Simulation summary

Compound, Symmetry, Method, Cu₃SbS₄–Li₃SbS₄ mixing energy (I4̄2m endmembers as reference) [meV/atom]
tetragonal LiCu₂SbS₄, I4̄2m, vdW-DF3-opt1, 6.186